According to EAM (force field), PtCu5 (P-62m) has an elastic constant C44 of 40.51 GPa, a Poisson's ratio (Hill average) of 0.334, a longitudinal speed of sound in a polycrystal of 4.223 km/s, a transverse speed of sound in a polycrystal of 2.107 km/s and an elastic Debye temperature of 309.8 K.
At the HSE06 level, Ga2O3 (R3m) (-1.5% biaxial strain in the (0001) plane) shows a theoretical smallest direct gap of 3.985 eV. In the lab, unstrained Ga2O3 (β, C2/m) shows a smallest direct gap of 4.9 eV (ARPES).